First-principles data

## amorphous SiO2 with 4.1 OH per nm², band of the Hf-N stretch of N bonded to two C and Hf (mixed with the rock of CH3 bonded to N; the 2nd highest in wavenumber of 3 such; one mode per cell) at the reacting site after the step O-H* + Hf(NEtMe)4 → O-Hf(NEtMe)3* + HNEtMe, 1.5 nm² cell
rev-vdW-DF2 results
remark: one small patch, and a learned potential made the glass; the product may have lower forms
bond length averaged over the stretching bonds: 2.025 Å

## β-Si3N4(0001) surface terminated with 6.0 NH2 and 6.0 NH per nm², band of the Si-N stretch of NH2 bonded to Si (mixed with the motion of the slab's own bonds; one mode per cell) at the reacting site before the step N-H* + SiMe3Cl → N-SiMe2Cl* + CH4, in-plane cell area of 1.5 nm²
rev-vdW-DF2 results
bond length averaged over the stretching bonds: 1.741 Å

## bare Si(100), with buckled dimers (p(2×2)), band of the C-C stretch of CH3 bonded to C (one mode per cell) at the reacting site after the step Hf(NEtMe)4 → Hf(NEtMe)3* + NEtMe*, 1.2 nm² cell
r²SCAN+rVV10 results
remark: the product may have lower forms
bond length averaged over the stretching bonds: 1.520 Å
Cartesian harmonic force constant k coupling the two atoms along their bond: 18.3 eV/Å²
proportion of the band due to the named motion: 29 %

## hydroxyl-terminated monoclinic HfO2(-111) with 2.3 terminal and 2.3 bridged OH per nm², band of the O-H stretch of hydrogen-bonded OH bonded to two Hf (2 modes per cell) at the reacting site before the step O-H* + Hf(OMe)4 → O-Hf(OMe)3* + MeOH, in-plane cell area of 1.3 nm²
r²SCAN+rVV10 results
bond length averaged over the stretching bonds: 0.997 Å
Cartesian harmonic force constant k coupling the two atoms along their bond: 34.0 eV/Å²
H···O hydrogen-bond length: 1.73 Å

## (OH + H)/Ge(100)-(2×1) with one pair on every dimer and all pairs oriented alike along the row, band of the O-H stretch of weakly hydrogen-bonded OH bonded to Ge (2 modes per cell) at the reacting site after the step O-H* + SiMe3(NMe2) → O-SiMe3* + HNMe2, in-plane cell area of 1.3 nm²
PBEsol results
remark: the product may have lower forms
bond length averaged over the stretching bonds: 0.987 Å

## bare α-Al2O3(0001), band of the antisymmetric C-H stretch of CH3 bonded to N (one mode per cell) at the reacting site after the step SiMe3(NMe2) → SiMe3* + NMe2*, 1.4 nm² cell
rev-vdW-DF2 results
remark: the product may have lower forms
bond length averaged over the stretching bonds: 1.104 Å